Task: estimate the r2SCAN+U result for the (100) surface of ordered inverse spinel manganese orthotitanate (terminated by a half layer of O, with 2 Mn beneath and, on the other side, terminated by a half layer of O, with Mn3Ti beneath).
Answer: mean surface energy γ 1.22 J m⁻², unoccupied surface-state position below the conduction band edge 0.36 eV and average tensile surface stress (τ11 + τ22)/2 0.9 N/m

Q: What does r2SCAN on a learned potential's paths give for O migration by the vacancy mechanism in CuAl2O4 (Fd-3m) (charge: -2, path: the easiest)?
A: The migration energy is 0.64 eV.

Task: estimate the DFT-r2SCAN result for a dilute Pt solute in intermetallic YNi2Al3 (#191) (remark: it replaces Ni).
Answer: E_sol at the solubility limit 0.31 eV and ΔV 6.5 Å³ per solute atom

Task: estimate the r2SCAN+rVV10 result for the (110) surface of CdSnSbP (Cc) (ending in half a plane of Sb over Cd, from the bulk band edges).
Answer: electron affinity 4.37 eV

Q: What does r2SCAN with HSE06 band edges give for an yttrium vacancy in YAlTeO6 (#163)?
A: The emission bandwidth at 300 K for electron capture by a center of charge -2 is 0.77 eV.

Task: estimate the r2SCAN+rVV10 with HSE06 band edges result for a mercury vacancy in ordered Hg0.25Zn0.75Se (#31) (in the growth environment that most promotes this defect) (remark: further charges may be stable).
Answer: charge-state +2 formation energy (EF at the VB maximum) 1.84 eV, charge-state +1 formation energy (EF at the VB maximum) 2.81 eV, charge-state 0 formation energy (EF at the VB maximum) 2.21 eV, charge-state -1 formation energy (EF at the VB maximum) 2.33 eV and charge-state -2 formation energy (EF at the VB maximum) 2.91 eV

Task: estimate the DFT-r2SCAN result for the (100) surface of gadolinium platinum antimonide (GdPtSb) (#216) (terminated by a half layer of Pt, with GdSb beneath).
Answer: surface energy 1.12 J m⁻²

Task: estimate the DFT-r2SCAN result for the (10-12) surface of ScZr2N3 (P-3m1) (ending in ScZr2N3 over ScZr2N3).
Answer: mean in-plane tensile surface stress 3.3 N/m

Task: estimate the DFT-r2SCAN result for the (111) surface of FeNi2Rh (P4/mmm) (ending in FeNi2Rh over FeNi2Rh).
Answer: local magnetic moment of the topmost Fe atoms 3.31 μ_B, local magnetic moment of the topmost Ni atoms 0.91 μ_B and local magnetic moment of the topmost Rh atoms 0.79 μ_B

Q: What does r2SCAN+U give for the (111) surface of Na2Mn(SO4)2 (C2/c) (ending in Na over O, from the bulk band edges)?
A: The ionization potential is 5.47 eV.

Q: What does DFT-HSE06 give for a fluorine interstitial complexed with germanium at the gallium position in wurtzite gallium nitride (#186)?
A: The metastable E(2+/+) - E_VBM is 0.24 eV, the metastable E_CBM - E(2+/+) is 2.96 eV, the metastable E(+/0) - E_VBM is 0.18 eV and the metastable E_CBM - E(+/0) is 3.01 eV.

Q: What does DFT-r2SCAN give for Y on Zr's site next to interstitial H in ZrSiO4 (I41/amd)?
A: The E_bind ((Y_Zr–H_i) (q = 0) from Y_Zr (q = -1) + H_i (q = +1), energy cost of separating the pair) is 0.46 eV and the E_bind ((Y_Zr–H_i) (q = -2) from Y_Zr (q = -1) + H_i (q = -1), energy cost of separating the pair) is -0.22 eV.